Crystal  Space group  Functional  Result
ScFeCo2  Fm-3m  r2SCAN  maximum magnetic moment on an individual atom 3.10 μB; spontaneous magnetization 1.11 T; modulus of the electron spin polarization P(EF) 59 %; magnetic energy difference ΔE = E_other − EFM (lowest-energy other order) 208 meV per magnetic atom
monoclinic Mn₃O₅  P2/m  r2SCAN+U  net spin moment 0.0 μB/atom